First-principles data

Crystal; Space group; Theory; Mean bond length at the Sn site for 6-fold coordination [Å]
Ge2SnSiO8; Immm; GGA-PBEsol; 2.016